ThMn$_{2}$SiAs$_{4}$ [I-42m] (transition: Néel) was studied in r²SCAN linear response, where its Weiss temperature from linear-response exchange parameters equals -356 K, its magnon bandwidth from linear-response theory equals 34 meV and its magnon velocity v$_{m}$ calculated by the linear-response method equals 19.5 km s⁻¹. Within r²SCAN linear response, Ca$_{2}$Mn$_{4}$As$_{3}$P [P-3m1] (transition: Néel) is found to have a Weiss temperature from linear-response exchange parameters of -1997 K. NiAs-type MnSe (transition: Néel) was studied in r²SCAN linear response, where its Weiss temperature from linear-response exchange parameters equals -766 K, its magnon bandwidth from linear-response theory equals 71 meV and its magnon velocity v$_{m}$ calculated by the linear-response method equals 32.6 km s⁻¹. When MnSe (α, B1, Fm-3m) is measured, the Curie-Weiss temperature is -373 K. VMnCo$_{3}$Al [P3m1] (transition: Curie) was studied in PBE linear response, where its Weiss temperature from linear-response exchange parameters equals 823 K, its magnon bandwidth from linear-response theory equals 713 meV and its spin-wave stiffness D from linear response equals 491 meV Å².